Computed values

- Ti3In (space group Pm-3m), Ge substituting for In, 1 in 8: HSE substitution energy -1.1 eV
- Cu-In compound CuIn<sub>5</sub> (space group I4/mcm), Au-on-Cu substitution (Au<sub>Cu</sub>), 1 out of 4: GGA-PBEsol lattice constant a 6.933 Å, lattice constant c 11.54 Å, mean distance from the doped site to its 10 nearest neighbours 2.963 Å, change in volume per atom 1.351 %
- calcium platinum germanide (Ca<sub>2</sub>Pt<sub>2</sub>Ge) (space group Fdd2), (100) facet, 7.3 Å thick film: r²SCAN surface energy 1.2 J/m²
- cubic BAs (space group F-43m), Hg substituting for B, 1 in 16: HSE (remark: doubtful: it includes the strain energy of another functional's geometry) substitution energy 4.0 eV